First-principles data

BSiSbN4 in R3 by PET-OMat-S (machine-learned potential) (remark: without LO-TO splitting) => highest Γ-point phonon frequency 1195 1/cm
LaNiCuGa in R3m by SG4 => calculated band-gap energy 0.0 eV